According to harmonic transition-state theory on r2SCAN+rVV10//rev-vdW-DF2, the surface reaction CHCHC(ads) + O(ads) → CCHC(ads) + OH(ads) on Rh(111) (remark: the same calculation in rev-vdW-DF2 missed its lab check on barriers; the slab's lower magnetic state isn't used) has a log10 of the site-normalized forward rate constant in s⁻¹ at unit coverages, 200 °C of -2.6, a log10 of the site-normalized forward rate constant in s⁻¹ at unit coverages, 300 °C of 0.2, a log10 of the site-normalized forward rate constant in s⁻¹ at unit coverages, 400 °C of 2.2 and a base-10 logarithm of the per-site reverse rate constant in s⁻¹ at 300 °C and unit coverages of 3.8. According to ωB97M-V//ωB97X-D3(BJ), dissociative electron ionisation of an isolated ReOCl₂ molecule into ReCl₂⁺, atomic oxygen and 2 outgoing electrons (remark: not checked against measurements) has a thermochemical reaction threshold ΔE(0 K) of 15.33 eV.